compound  space group  case  functional  remark  energy of formation [eV/atom]
NiO8ICl  R3  sheet, 1 layer  r2SCAN  doubtful: it includes the strain energy of another functional's geometry  -0.2